LDA run on B19 TiPd (space group Pmma) finished: density of states within about 0.2 eV of the Fermi energy = 1.233 states/eV per atom, Fermi velocity averaged over the Fermi surface = 2.849 10⁵ m/s